DD-PBE0 on HSE06 geometries run on m-hafnium(IV) oxide, cadmium at the hafnium position (Cd(Hf)), charge -1, spin 1/2, about C1 symmetry, nucleus: Hf with 7 O at 2.08 to 2.16 Å, 2.08 Å from the atom with the most spin (remark: this charge is never the stable one) finished: local spin population from Voronoi analysis = -0.016 electrons